First-principles data

1. Cu (space group No. 225), atomic Cl adsorbate on the (100)-oriented surface, unreconstructed vicinal (9 -1 1) surface, steps along [011], terrace width 11.4 Å, one Cl per 7.6 Å of step length, Cl at a step site, bound to 2 step-edge and 2 terrace Cu atoms: RPBE on rescaled PBEsol geometries (remark: not checked against measurements) ΔE vs. lowest-energy terrace site -0.06 eV